W (Im-3m), randomly placed Ir atoms on W sites, 3.0 per 100 lattice sites; GGA-PBEsol; typical nearest-neighbour Ir–Ir separation: 5.31 angstrom; typical separation of Ir from its nearest W neighbour: 2.73 angstrom; typical nearest-neighbour W–W separation: 2.70 angstrom